DFT results

HISS predicts that tungsten substituting for hafnium in monoclinic HfO$_{2}$ (space group P2$_{1}$/c) (spin state with total moment 2 μB for defect charge 0 and 3 μB for defect charge -1) (remark: a lower electronic state was found; such barriers missed their lab check, and real ones can be far lower) has a classical capture barrier from the configuration-coordinate curves (electron capture at charge 0) of 0.04 eV and a Marcus capture barrier (electron capture at charge 0) of 0.03 eV.

DD-r²SCAN gives a vacancy of Si in β-Si3N4 (space group P63/m) (net spin 1 μB at charge -1 and 0 μB at charge -2) (remark: from an extrapolated curve; such barriers missed their lab check, and real ones can be far lower) a classical capture barrier from the configuration-coordinate curves (hole capture at charge -2) of 0.68 eV.

DD-r²SCAN gives zinc substituting for gallium in GaN (spin state with total moment 1 μB for defect charge 0 and 0 μB for defect charge -1) (remark: such barriers missed their lab check, and real ones can be far lower) a classical capture barrier from the configuration-coordinate curves (electron capture at charge 0) of 1.56 eV.

DD-r²SCAN gives a carbon-vacancy complex in Ge (spin state with total moment 2 μB for defect charge -2 and 1 μB for defect charge -3) (remark: the spin is unsure; less sure for a partly filled level; depends on the cell's size; from an extrapolated curve; such barriers missed their lab check, and real ones can be far lower) a classical capture barrier from the configuration-coordinate curves (electron capture at charge -2) of 0.01 eV.

HISS gives mercury substituting for silicon in quartz (SiO$_{2}$) (space group P3$_{2}$21) (spin state with total moment 1 μB for defect charge +1 and 0 μB for defect charge 0) (remark: it has rearranged away from the named sites; the same atoms are lower as another defect; from an extrapolated curve; such barriers missed their lab check, and real ones can be far lower) a classical capture barrier from the configuration-coordinate curves (hole capture at charge 0) of 0.01 eV.

DFT-HSE06 predicts that a defect pair of a silicon vacancy defect and fluorine substituting for carbon in 4H-SiC (Si at the h site, C at the k site, total moment 2 μB for q = +1 and 1 μB for q = 0, metastable geometry for q = 0) (remark: the carrier changes its orbital on the way; from an extrapolated curve; such barriers missed their lab check, and real ones can be far lower) has a classical capture barrier from the configuration-coordinate curves (electron capture at charge +1) of 0.63 eV.

DFT-HSE06 predicts that tungsten substituting for zirconium in m-ZrO$_{2}$ (spin state with total moment 0 μB for defect charge +2 and 1 μB for defect charge +1) (remark: the host also self-traps holes; such barriers missed their lab check, and real ones can be far lower) has a classical capture barrier from the configuration-coordinate curves (hole capture at charge +1) of 1.38 eV and a Marcus capture barrier (hole capture at charge +1) of 1.15 eV.

HISS predicts that a defect pair of an interstitial hydrogen atom and a substitutional tin impurity in Si (spin state with total moment 1 μB for defect charge 0 and 0 μB for defect charge -1) (remark: one charge is never the lowest (negative U); from an extrapolated curve; such barriers missed their lab check, and real ones can be far lower) has a classical capture barrier from the configuration-coordinate curves (electron capture at charge 0) of 0.45 eV.

DFT-HSE06 predicts that a defect pair of an oxygen vacancy defect and silicon substituting for gallium in InGaZnO$_{4}$ (space group P2/m) (cations ordered, O site, first shell of 1 Ga + 3 In with mean distance 2.15 Å, m$_{tot}$ = 1 μB at q = +2 and 0 μB at q = +1, metastable (not lowest-energy) state at q = +1) (remark: one charge is never the lowest (negative U); the pair isn't bound at some charges; from an extrapolated curve; such barriers missed their lab check, and real ones can be far lower) has a classical capture barrier from the configuration-coordinate curves (electron capture at charge +2) of 0.05 eV, a Marcus capture barrier (electron capture at charge +2) of 0.07 eV and a Marcus capture barrier (hole capture at charge +1) of 1.08 eV.

DFT-r2SCAN gives chromium substituting for gallium in monoclinic Ga$_{2}$O$_{3}$ (Ga site surrounded by 6 O atoms averaging 2.00 Å away, m$_{tot}$(q = +2) = 1 μB, m$_{tot}$(q = +1) = 2 μB, q = +2 not in its ground-state configuration) (remark: may be a broken-symmetry spin state; the carrier changes its orbital on the way; one charge would lose its carrier to a band; the host also self-traps holes; such barriers missed their lab check, and real ones can be far lower) a classical capture barrier from the configuration-coordinate curves (hole capture at charge +1) of 0.31 eV.

DFT-r2SCAN gives a vacancy of In in bixbyite In2O3 (space group Ia-3) (on the In site with 6 O neighbours at a mean 2.19 Å, net spin 0 μB at charge -1 and 1 μB at charge -2, in a metastable form at charge -1) (remark: one charge is never the lowest (negative U); a lower electronic state was found; less sure for a partly filled level; such barriers missed their lab check, and real ones can be far lower) a classical capture barrier from the configuration-coordinate curves (electron capture at charge -1) of 0.80 eV and a Marcus capture barrier (electron capture at charge -1) of 0.62 eV.